DFT results

ωB97M-V//ωB97X-D3(BJ) predicts that gaseous MoEtCl⁻ (rearranged, anion of: chloro(ethyl)molybdenum) has a ground state multiplicity M of 6.
TASK predicts that H interstitial (H_i) near the interface, m-HfO₂(001) on a-SiO₂ (in monoclinic-phase HfO₂ at 5.6 Å from interface 2, the +1 state bonding to 1 O and the -1 state to 3 Hf) (remark: one site in one model; the H stays a proton, with its electrons on the stack's own atoms; its depth differs with its charge; the same calculation in HSE06 missed its lab check) has an effective electron correlation energy, U_eff, of the defect in charge state 0 of -3.28 eV.